Calculated properties

HSE06 ΔSCF on r²SCAN geometries predicts that an O atom (neighbours Zn at 1.98 Å (which has 5 O), In at 2.14 Å (6 O), In at 2.22 Å (4 O), In at 2.35 Å (6 O); 3.53 Å from the defect) at an O vacancy (charge 0; the missing O was bonded to 1 In, 1 Ga and 1 Zn; nearest metals In at 1.8 Å, Ga at 2.0 Å, Zn at 2.2 Å, In at 3.3 Å and In at 3.5 Å) in amorphous mixed oxide of indium, gallium and zinc in the atomic proportions 2:3:1 (remark: not checked against measurements; a learned potential made the glass; includes a lasting rearrangement of the glass) has an oxygen 1s core-level binding energy minus its mean value in the film without defects of -0.48 eV.

LAK ΔSCF on r²SCAN geometries gives an O atom (bonded to 1 W at 2.10 Å and 2 Hf at 2.13 to 2.17 Å; 2.5 Å from the defect's centre; 2.2 Å into the monoclinic HfO2(010) from the electrode's outer plane) at an O vacancy (3.9 Å into the monoclinic HfO2(010) from the electrode's outer plane) in a stack of W(110)/m-HfO2(010)/W(110) (+5.6 O/nm²) (remark: atoms' shifts narrowly missed their lab check; one small model of the interface; includes a wider rearrangement of the stack; the shift's zero is unsure by a few tenths of an eV) an O 1s CLS vs. the average BE 3–5.5 Å from the metal in defect-free m-HfO2(010) of -1.06 eV.

HSE06 ΔSCF on r²SCAN geometries gives an O atom (neighbours Ga at 1.86 Å (which has 4 O), Ga at 1.89 Å (5 O), In at 2.10 Å (5 O); 2.72 Å from the defect) at an O vacancy (charge 0; the missing O was bonded to 2 Ga; nearest metals Ga at 1.6 Å, Ga at 1.7 Å, Ga at 2.6 Å, In at 3.3 Å and In at 3.5 Å) in amorphous In-Ga-O with In:Ga = 1:2 (remark: not checked against measurements; a learned potential made the glass) an oxygen 1s core-level binding energy minus its mean value in the film without defects of 0.12 eV.

HSE06 ΔSCF predicts that an O atom (bonded to 3 Al at 1.76 to 1.95 Å; 3.8 Å from the defect's centre; 5.6 Å into the amorphous Al2O3 from the interface) at interstitial H (charge +1; 4.9 Å into the amorphous Al2O3 from the interface) in a stack of non-crystalline HfO2 layer over a non-crystalline Al2O3 underlayer (remark: atoms' shifts narrowly missed their lab check; one small model of the interface) has an O 1s binding energy shift with respect to the same atom without the defect of 1.50 eV.

r²SCAN ΔSCF on r²SCAN+rVV10 geometries gives an O atom (bonded to C and Ti; accepting an H bond from N; one of 4 alike) of intact adsorbed Ti(OiPr)4 on β-Si3N4(0001) with 6.0 NH2 and 6.0 NH per nm² (coverage 0.67 per nm²) (remark: not checked against measurements) a core-level O 1s binding-energy shift relative to O bonded to C and Ti in gaseous Ti(OiPr)4 of -1.48 eV and an initial-state part of the O 1s shift (relative to O bonded to C and Ti in gaseous Ti(OiPr)4) of -0.58 eV.

r²SCAN ΔSCF predicts that an O atom (neighbours Zn at 1.88 Å (which has 4 O), In at 2.03 Å (5 O), In at 2.08 Å (5 O); 2.62 Å from the defect) at an O vacancy holding one H (charge +1; as H on metal; the missing O was bonded to 3 In; nearest metals In at 2.0 Å, In at 2.3 Å, In at 2.3 Å, Zn at 3.0 Å and In at 3.4 Å) in amorphous In-Zn-O with In:Zn = 5:1 (remark: not checked against measurements; a learned potential made the glass; without the cell's charged background, about 0.2 eV higher per unit of positive charge) has an oxygen 1s core-level binding energy minus its mean value in the film without defects of 0.07 eV.

r²SCAN ΔSCF gives a Be dopant on a Ga site neighboring a vacancy on the O sublattice in monoclinic Ga2O3 (charge +1, on the O site with 3 Ga at 1.84 to 1.94 Å and the Ga site with 4 O at 1.84 to 1.87 Å, atom: O with 1 Be at 1.58 Å and 3 Ga at 2.05 to 2.06 Å, 1.6 Å from the defect) (remark: such values missed their lab check) an O 1s BE shift referenced to the same crystallographic site in the pristine host of 0.01 eV, an O 1s XPS chemical shift vs. the mean of all oxygen sites in the defect-free crystal of 0.11 eV, an initial-state O 1s binding-energy shift with respect to the corresponding site in the pristine crystal of -0.20 eV and a final-state contribution to the O 1s core-level shift relative to the same site in the perfect crystal of 0.21 eV.

HSE06 ΔSCF on r²SCAN geometries gives an O atom (of a hydroxyl; neighbours Ga at 1.88 Å (which has 4 O), Zn at 1.94 Å (4 O); H at 0.981 Å; 0.98 Å from the defect) at interstitial H (charge +1; as a hydroxyl; nearest metals Zn at 2.3 Å, Zn at 2.3 Å, Ga at 2.4 Å, Zn at 2.5 Å and Ga at 3.0 Å) in amorphous Ga-Zn-O with Ga:Zn = 1:1 (remark: a learned potential made the glass; without the cell's charged background, about 0.2 eV higher per unit of positive charge) an oxygen 1s core-level binding energy minus its mean value in the film without defects of 1.69 eV.

LAK ΔSCF on r²SCAN geometries predicts that an O atom (neighbours Ga at 1.86 Å (which has 5 O), Ga at 1.89 Å (3 O), In at 2.11 Å (5 O); 2.44 Å from the defect) at an O vacancy (charge 0; the missing O was bonded to 3 Ga; nearest metals Ga at 1.4 Å, Ga at 1.6 Å, Ga at 2.8 Å, Ga at 3.2 Å and Ga at 3.4 Å) in amorphous In-Ga oxide (In:Ga = 1:5) (remark: not checked against measurements; a learned potential made the glass) has an oxygen 1s core-level binding energy minus its mean value in the film without defects of -0.17 eV.

LAK ΔSCF on r²SCAN geometries predicts that the O atom (of those within 4 Å) whose 1s level changes most at an O vacancy holding one H (charge -1; with two electrons trapped on metals) in low-density a-InGaZnO4 model with ρ = 5.24 g·cm⁻³ (remark: not checked against measurements; a learned potential made the glass; without the cell's charged background, about 0.2 eV higher per unit of positive charge; some sites may ionize in a larger cell; some sites include a lasting rearrangement of the glass; most sites are probably less stable than at charge +1) has an O 1s core-level shift (CLS) averaged over 30 sites and referenced to the mean O binding energy in the defect-free film of -0.23 eV, a shift in O 1s core-electron binding energy (ΔCEBE) from the O average of the film without defects, minimum of 30 sites of -1.03 eV, an O 1s chemical shift with respect to the average O 1s binding energy in the defect-free film, highest of 30 sites of 0.79 eV, an O 1s core-level binding energy shift relative to the O average in the defect-free film, averaged over the 3 sites bonded to 1 Ga and 2 Zn of 0.11 eV and an O 1s core-level binding energy shift relative to the O average in the defect-free film, averaged over the 4 sites bonded to 2 In and 1 Ga of -0.13 eV.

HSE06 ΔSCF gives an O atom (bonded to 2 Si at 1.63 to 1.64 Å with an angle of 142°; 3.8 Å from the defect's centre; 2.0 Å into the amorphous SiO2 from the SiO2/HfO2 interface nearest the channel's lower face) at a Si dangling bond (backed by two Si and one O) with added OH (charge 0; 0.7 Å into the amorphous SiO2 from the Si/SiO2 interface at the channel's lower face) in a stack of La-doped HfO2/SiO2 gate stack on Si(001) (remark: atoms' shifts narrowly missed their lab check; one small model of the interface) an E_B(O 1s) − mean E_B(O 1s, interior of defect-free a-SiO2 on the upper channel face) of 0.01 eV.

HSE06 ΔSCF predicts that an O atom (bonded to 2 Al at 1.76 to 1.84 Å and 1 Zn at 2.03 Å; 0.3 Å into the amorphous Al2O3 from the interface) in a stack of non-crystalline Al2O3 layer over a non-crystalline InGaZnO4 underlayer (remark: atoms' shifts narrowly missed their lab check; one small model of the interface) has a ΔBE(O 1s) vs. the amorphous Al2O3 interior mean of -0.29 eV.